Simulation summary

r2SCAN meta-GGA run on K2LiAl3F12 [R-3m] finished: energy of formation = -3.64 eV per atom
r²SCAN+rVV10 run on Au3ZrTe4 [P-43m] finished: energy of formation = -0.39 eV per atom
r²SCAN+rVV10 run on Sr2MnNpSe5 [Cmc2_1] finished: energy of formation = -1.79 eV per atom
r2SCAN meta-GGA run on BaAuAl2 [R-3m] finished: energy of formation = -0.52 eV per atom
r²SCAN+U+rVV10 run on KCuBr3 [P2_1/c] finished: energy of formation = -1.07 eV per atom
r2SCAN meta-GGA run on Ti5CrCo6 [Cmmm] finished: energy of formation = -0.35 eV per atom
r2SCAN meta-GGA run on Hf2TaNi9 [P4/mmm] finished: energy of formation = -0.36 eV per atom
r2SCAN meta-GGA run on Ru2HfSn [P4/mmm] finished: energy of formation = -0.62 eV per atom
r²SCAN+rVV10 run on Ba4PdI4 [C2/m] finished: energy of formation = -1.51 eV per atom
r2SCAN meta-GGA run on La3Co2Sn3 [C2/m] finished: energy of formation = -0.53 eV per atom
r2SCAN meta-GGA run on LaFe3Al2 [P6/mmm] finished: energy of formation = -0.14 eV per atom
r2SCAN meta-GGA run on Na3Zn4F12 [Im-3] finished: energy of formation = -2.60 eV per atom
r²SCAN+U run on CaMn2SbO4 [C2/c] finished: energy of formation = -1.87 eV per atom
r2SCAN meta-GGA run on MnCuAu2 [P4/mmm] finished: energy of formation = -0.20 eV per atom
r2SCAN meta-GGA run on MgCoP [P4/nmm] finished: energy of formation = -0.56 eV per atom
r2SCAN meta-GGA run on NaHoPd6O8 [Pm-3] finished: energy of formation = -1.28 eV per atom